Calculated properties

The complex formed by cadmium at the gallium position and the hydrogen interstitial (Cd_Ga–H_i) in GaN (net charge 0 e) was studied in r²SCAN (remark: such values missed their lab check, which had only other elements), where its initial-state chemical shift of the Ga 2p binding energy with respect to the defect-free host, averaged over 3 atoms located 2.2 Å from the center of the defect equals 0.32 eV and its initial-state chemical shift of the Ga 2p binding energy with respect to the defect-free host, averaged over 3 atoms located 4.0 Å from the center of the defect equals 0.13 eV.
Palladium at the aluminum position (PdAl) in GaAl7N8 [#8] (atomically ordered alloy, substitution at the 2a Wyckoff site, 4 neighbouring N atoms, average site–N distance 1.90 Å) was studied in HSE06 (remark: less sure for a partly filled d or f shell; a charge may not be stable; the host's gap may be too narrow), where its ε(2+/+) − E_v equals 0.10 eV and its E_c − ε(2+/+) equals 5.12 eV.
Within PBEsol ΔSCF on HSE06 geometries, an O atom (bonded to 2 Al at 1.71 to 2.11 Å and 1 Ga at 1.88 Å; 1.4 Å from the defect's centre; 0.8 Å into the amorphous Al2O3 from the interface) at an O vacancy (charge 0; at the interface) in a stack of Al2O3/In0.5Ga0.5As(001) with the substrate ending in a cation plane (remark: atoms' shifts narrowly missed their lab check; one small model of the interface; the alloy is an ordered stand-in; includes a wider rearrangement of the stack; its carriers may lie in a trap of the stack's own; atoms move off their sites) is found to have a ΔE_B(O 1s) referenced to the average line position inside the a-Al2O3 layer without the defect of -0.94 eV, an O 1s initial-state shift with respect to the average binding energy in the interior of the amorphous Al2O3 without the defect of -0.07 eV and a screening contribution to the O 1s binding-energy shift with respect to the average inside the a-Al2O3 without the defect of -0.87 eV.
the gas-phase oxidative addition Ir(C2H4)(acac) + SiH2Cl2 ⟶ Ir(SiH2Cl)(C2H4)Cl(acac) (acac: acetylacetonate) was studied in ωB97X-D3(BJ), where its Hirshfeld partial charge on Ir in the reaction product equals 0.22 e.
Within HSE06-D3(BJ)//r2SCAN+rVV10, the reaction NH2* → NH* + H* (decomposition of an adsorbed fragment; the group's H moves to a surface Si atom that is two bonds from its site, and its N atom bonds to a surface Si atom that is bonded to its site) at the two atoms of one dimer (Si-NH2 and Si-H) on otherwise clean Si(001)-2×1 (2.36 nm² cell) (remark: not checked against measurements) is found to have a Δ_rE of 0.66 eV and a reaction energy for forming the product at the most favourable site found of 0.00 eV.
Within rev-vdW-DF2, the reaction Co(tmeda)Cl2(g) + 5/3 Al(CH3)3(g) → CoAl(s) + 2/3 AlCl3(g) + 9/2 C2H4(g) + 2 HCN(g) + 11/2 H2(g) (tmeda: tetramethylethylenediamine) (remark: this method missed its lab check, putting depositions too far uphill) is found to have an electronic energy change of the reaction, ΔE of 5.30 eV, a ΔG_rxn (200 °C, each gas at 1 bar) of -2.38 eV, a ΔG_rxn (300 °C, each gas at 1 bar) of -3.68 eV and a ΔG_rxn (400 °C, each gas at 1 bar) of -4.99 eV.
Within r²SCAN, InAlP2 (space group P-4m2) in which Zn replaces 3.12% of the In atoms (3.4×10²⁰ cm⁻³) (periodically doped ordered alloy, neutral impurities, r2SCAN cell parameters from before doping, excluding SOC) (remark: the same calculation in HSE06 missed its lab check) is found to have a c-axis optical mass m*_opt (undoped host, rigid bands, same hole concentration) of 0.715 m_e and a m_opt,⊥c of the pristine host under rigid-band hole doping to the same carrier concentration of 0.541 m_e.
Mg on Ge's site in α-quartz GeO2 [P3121] (charge -1, spin 1/2, about C2 symmetry, nucleus: O with 1 Ge at 1.74 Å and 1 Mg at 1.96 Å, with the most spin, mean of 2 alike) was studied in PBEsol on HSE06 geometries, where its isotropic ¹⁷O hyperfine constant A_iso equals -17.1 MHz, its uniaxial hyperfine constant b of the oxygen-17 nucleus (A∥ = a + 2b) equals -62.1 MHz, its electric quadrupole interaction constant eQV_zz/h of O-17 equals 7.18 MHz and its N↑ − N↓ in the atom's Voronoi cell equals 0.420 electrons.
Within HSE06 on r2SCAN geometries, a Ga atom (bonded to 5 O; 3.71 Å from the defect) at an O vacancy (charge +2; the missing O was bonded to 1 In and 2 Ga; nearest metals Ga at 2.5 Å, In at 2.7 Å, In at 3.4 Å, Ga at 3.6 Å and Ga at 3.7 Å) in amorphous oxide of In and Ga in the atomic ratio 1:5 (remark: such values missed their lab check; a learned potential made the glass; includes a lasting rearrangement of the glass; the sign means little, as η is near 1) is found to have a ⁷¹Ga quadrupole coupling constant (C_Q) of 15.8 MHz.
Within HSE06, O vacancy in the vicinity of the a-Al2O3/a-HfO2 interface (d_int = 0.9 Å (in a-Al2O3, from interface #1)) (remark: one site in one model; a metastable level; a lower structure may be missing; this method missed its lab check) is found to have a (+2/+1) charge transition level above the a-HfO2 VBM of 3.96 eV.
Within rev-vdW-DF2, F at the transition state for diffusion into the Si-terminated tetragonal MoSi2(112) surface (most weakly bound F adatom at a coverage of 9.7 atoms/nm² (8 per cell), the rest remaining adsorbed, between its most stable surface site and its most stable subsurface site within 2.15 Å of the surface) (remark: a whole plane shifted sideways, so it may depend on the slab's size; rough, as the saddle is mainly a motion of other atoms) is found to have a ν_⊥(F) (lower of two modes perpendicular to the path, fixed host) of 219 cm-1 and a higher frequency of the two F modes orthogonal to the reaction coordinate in a rigid host of 492 cm-1.
Chlorine at the phosphorus position (ClP) in GaP (net spin moment: 0 μB for charge +2, 1 μB for charge +1) was studied in DD-r2SCAN (remark: one charge is never the lowest (negative U); such values missed their lab check), where its emission FWHM at 0 K for electron capture in charge state +2 equals 0.10 eV and its luminescence band width at 0 K for capture of a hole by the defect with charge +1 equals 0.11 eV.